PdTe4 [Pmna, #53]; rMS-RPBEl; density of states within about 0.4 eV of the Fermi energy: 0.486 states/eV per atom
Ta6Nb [C2/m, #12], (100) face, d_slab = 5.1 Å; DFT-HSE06 (remark: doubtful: it includes the strain energy of another functional's geometry); surface formation energy: 2.79 J m-2
MnBi2Se4 [I4_1/amd, #141], neutral H_i, 28-site supercell, all Δμ = 0 relative to the elemental phases; DFT-HSE06 (remark: doubtful: it includes the strain energy of another functional's geometry); formation enthalpy: 1.35 eV
Rb2NaInI4 [P2/m, #10]; DFT-HSE06; computed largest spacing between adjacent energy levels near the Fermi level: 3.498 eV; computed highest occupied to lowest unoccupied eigenvalue gap: 3.498 eV